Calculations on cesium manganese triiodide (CsMnI$_{3}$) [P6$_{3}$/mmc, no. 194] (+1% biaxial strain in the (0001) plane) with r2SCAN yield a net spin moment of 0.0 μ_B/atom.

With PBE, we obtain for FeRhC [Pnma, no. 62] a net spin moment of 0.4 μ_B/atom.

With rSCAN, we obtain for cobalt metal (Co) [Fm$\bar{3}$m, no. 225] a net spin moment of 1.9 μ_B/atom. In the lab, Co (Fm-3m) shows a saturation moment per atom of 1.7 μB (fcc, bulk phase value).

Calculations on TiVP2 [Imm2] with LDA (remark: doubtful: the smearing may have much effect on the result) yield a net spin moment of 0.0 μ_B/atom.

Calculations on LiMnAs [P4/nmm, no. 129] with BLYP yield a net spin moment of 0.0 μ_B/atom.

With vdW-DF-cx, we obtain for monoclinic RuHfSr₂O₆ [C2/m, #12] (ε_biax = +4.5% in the (001) plane, all other strains zero) a net spin moment of 0.2 μ_B/atom.

With PBE, we obtain for La2Fe2Zn3Pb [Cmcm] a net spin moment of 0.5 μ_B/atom.

Calculations on Fe$_{3}$Co$_{2}$Ni [Cmmm, no. 65] (+1% biaxial strain in the (001) plane) with PBE yield a net spin moment of 2.1 μ_B/atom.

Calculations on SnReS$_{3}$Se [P3m1, no. 156] (at 1.5 GPa) with rVV10 yield a net spin moment of 0.1 μ_B/atom.

With r2SCAN, we obtain for La$_{2}$FeAlO$_{6}$ [P4/mmm, no. 123] (remark: doubtful) a net spin moment of 0.5 μ_B/atom.

With PBE, we obtain for beta-TiBr3 [P63/mcm] a net spin moment of 0.1 μ_B/atom.

Calculations on VSi$_{5}$C$_{6}$ [P3m1, no. 156] (spins alternating (0001) planes) with LDA yield a net spin moment of 0.0 μ_B/atom.